Calculated properties

amorphous InGaZnO4 (cooled at 3 K/ps), Zn atom (bonded to 4 O; 2.19 Å from the defect) at interstitial H (charge -1; as a hydroxyl; nearest metals Zn at 2.2 Å, In at 2.6 Å, Ga at 2.6 Å, In at 2.7 Å and In at 2.8 Å) by r2SCAN (remark: not checked against measurements; a learned potential made the glass; metals trap two of the electrons, and in HSE06 such forms are almost never as stable as charge +1; includes a lasting rearrangement of the glass; without the cell's charged background, about 0.2 eV higher per unit of positive charge; with the core hole its sign may differ) -> Zn 1s BE shift (initial state only) vs. mean Zn BE of the defect-free film -0.24 eV, Zn 1s BE shift (initial state only, same atom, defective minus pristine) 0.39 eV